Simulation summary

Compound, Case, Theory, Remark, Specific resistance [fΩ m²], Mean electron reflection probability [%], Landauer conductance per area [×10¹⁵ S/m²]
Σ55 (756)[11-2] symmetric tilt grain boundary in bcc Nb, -, LAK + Landauer transport, the same calculation in r2SCAN missed its lab check, 0.514, 48.7, 0.9474
the CsCl-type IrAl(110) / about 10 Å of melt-quenched TaN / CsCl-type IrAl(110) junction, "the lowest in energy of 3 small samples, listed from the bottom up, close-packed rows parallel", PBEsol+SOC + Landauer transport, the same calculation in r2SCAN missed its lab check on sharp joins of pure metals; a learned potential made the glass, 16.5, 83.4, 0.05042
the bcc Mo(110) / 7.1 F atoms per nm² / bcc Mo(110) junction, "listed from the bottom up, close-packed rows parallel", r²SCAN + Landauer transport, this method missed its lab check on sharp joins of pure metals; an idealized interface, 0.757, 46.7, 0.6172
Σ35 (513)[11-2] symmetric tilt grain boundary in fluorite NiSi2, -, r²SCAN + Landauer transport, this method missed its lab check on pure metals' clean boundaries; a lower structure may exist, 3.89, 67.9, 0.1747